r²SCAN+rVV10 run on Mg5ZnTe6 in P-31m, +1% strain applied along the [0001] axis finished: E_strained − E_unstrained = 0.710 meV/atom, uniaxial stress (+ tensile, − compressive) = 0.892 GPa
PET-MAD-S 1.6+D3(BJ) (machine-learned potential) run on GaBNP in Pmc21, -3.6% strain applied along the [100] axis finished: E_strained − E_unstrained = 14.34 meV/atom, uniaxial stress (+ tensile, − compressive) = -11.14 GPa
PET-OMat-S (machine-learned potential) run on delafossite CuAlO2 in R-3m, -2% uniaxial strain along [0001] finished: E_strained − E_unstrained = 6.325 meV/atom, uniaxial stress (+ tensile, − compressive) = -9.954 GPa
GFN1-xTB (tight binding) run on 10H-SiC in P3m1, +1% uniaxial strain along [0001], other dimensions held finished: E_strained − E_unstrained = 1.567 meV/atom, uniaxial stress (+ tensile, − compressive) = 4.410 GPa
DFT (PBEsol) run on K2BaSnI6 in R3, -0.8% strain applied along the [11-20] axis finished: E_strained − E_unstrained = 0.081 meV/atom, uniaxial stress (+ tensile, − compressive) = -0.068 GPa
r2SCAN meta-GGA run on AgSn2 in Fm-3m, +1.6% (111) biaxial strain (remark: doubtful) finished: E_strained − E_unstrained = -0.480 meV/atom
HSE06 hybrid DFT run on PbCdSn2Se4 in P2/m, +1.5% strain applied along the [100] axis finished: E_strained − E_unstrained = 0.950 meV/atom, uniaxial stress (+ tensile, − compressive) = 0.793 GPa
DFT-LDA run on CaZn3SeTe3 in R3m, ε_biax = +1.6% in the (0001) plane, all other strains zero finished: E_strained − E_unstrained = 5.001 meV/atom, mean in-plane stress σ_∥ (positive = tensile) = 1.674 GPa
GFN1-xTB (tight binding) run on ordered Sn0.25Ge0.75 in R3m, +1% (0001) biaxial strain finished: E_strained − E_unstrained = 1.856 meV/atom, mean in-plane stress σ_∥ (positive = tensile) = 1.125 GPa
MACE-MPA-0 (machine-learned potential) run on Ca2SnF8 in C2/m, +2.25% shear deformation between [010] and [001] finished: E_strained − E_unstrained = 0.359 meV/atom, shearing stress (τ) = 0.348 GPa
DFT (PBEsol) run on In3GaTeS3 in Pm, +0.5% biaxial strain in the (001) plane finished: E_strained − E_unstrained = 0.242 meV/atom, mean in-plane stress σ_∥ (positive = tensile) = 0.311 GPa
r²SCAN+D4 run on MgCdZn3S5 in R3m, +1% biaxial strain in the (0001) plane finished: E_strained − E_unstrained = 1.701 meV/atom, mean in-plane stress σ_∥ (positive = tensile) = 1.281 GPa
MACE-MPA-0 (machine-learned potential) run on YCuMnGe2 in I-4m2, +0.75% strain applied along the [110] axis finished: E_strained − E_unstrained = 0.386 meV/atom, uniaxial stress (+ tensile, − compressive) = 0.937 GPa
rVV10 run on ordered WSe1.25Te0.75 in P3m1, +3% strain applied along the [1-100] axis finished: E_strained − E_unstrained = 8.901 meV/atom, uniaxial stress (+ tensile, − compressive) = 4.001 GPa
WC run on scheelite ScVO4, -1.5% (001) biaxial strain finished: E_strained − E_unstrained = 5.335 meV/atom, mean in-plane stress σ_∥ (positive = tensile) = -5.585 GPa
r2SCAN meta-GGA run on Be3Zn3S5Se in P3m1, +2% biaxial strain in the (0001) plane finished: E_strained − E_unstrained = 7.292 meV/atom, mean in-plane stress σ_∥ (positive = tensile) = 3.238 GPa
DFT (PBEsol) run on TlAuI2 in C2/m, +1% strain applied along the [001] axis finished: E_strained − E_unstrained = 0.130 meV/atom, uniaxial stress (+ tensile, − compressive) = 0.110 GPa
MEAM (force field) run on bcc Mo, -1.6% (110) biaxial strain finished: E_strained − E_unstrained = 11.73 meV/atom, mean in-plane stress σ_∥ (positive = tensile) = -7.617 GPa
DFT (PBEsol) run on InAl3N3P in Pm, -2.25% (001) biaxial strain finished: E_strained − E_unstrained = 12.49 meV/atom, mean in-plane stress σ_∥ (positive = tensile) = -6.462 GPa
GFN1-xTB (tight binding) run on In2AlP2As in P3m1, +1% biaxial strain in the (0001) plane finished: E_strained − E_unstrained = 1.542 meV/atom, mean in-plane stress σ_∥ (positive = tensile) = 0.988 GPa
DFT (PBEsol) run on B3As2Sb in Imm2, -1.2% (010) biaxial strain finished: E_strained − E_unstrained = 4.392 meV/atom, mean in-plane stress σ_∥ (positive = tensile) = -3.932 GPa
r²SCAN+D3(BJ) run on ZrSn2S4Se2 in P3m1, -3% strain applied along the [11-20] axis finished: E_strained − E_unstrained = 8.645 meV/atom, uniaxial stress (+ tensile, − compressive) = -3.973 GPa
DFT (PBEsol) run on Cs2SeF2Cl4 in I4/mmm, +0.75% strain applied along the [110] axis finished: E_strained − E_unstrained = 0.063 meV/atom, uniaxial stress (+ tensile, − compressive) = 0.097 GPa
PET-MAD-S 1.6 (machine-learned potential) run on zinc-blende ZnS in F-43m, +2% biaxial strain in the (110) plane, other dimensions held finished: E_strained − E_unstrained = 8.371 meV/atom, mean in-plane stress σ_∥ (positive = tensile) = 3.279 GPa